Computed values

Task: estimate the r²SCAN result for the (221) surface of Fe5Pt3 (Cmmm).
Answer: γ_surf 1.93 J m-2